DFT results

Rb2CrF4 (space group No. 139) by r2SCAN+U → formation energy per atom -2.86 eV atom⁻¹
EuMn2Sb2 (space group No. 164) by DFT-r2SCAN (remark: the magnetic order is undecided) → magnetic moment 1.40 μB/atom
RbLi2AuSi4 (space group No. 59) by r2SCAN+rVV10 → density 3.80 g/cm3, cohesive energy Ec 3.53 eV atom⁻¹
Tl3AgCr4O14 (space group No. 15) by r2SCAN+rVV10 → bulk modulus B 33 GPa
NiIrO3 (space group P-1) by DFT-r2SCAN → formation energy per atom -0.92 eV atom⁻¹
U2Ni3B (space group P63/mmc) by DFT-r2SCAN → formation energy per atom -0.21 eV atom⁻¹
RbAcS2 (space group P63/mmc) by DFT-HSE06 → V/N 33.0 Å^3/atom
Ba3PH3 (space group No. 221) by r2SCAN+rVV10 → density 3.19 g/cm3, ΔE vs. competing phases 263 meV per atom, cohesive energy Ec 3.09 eV atom⁻¹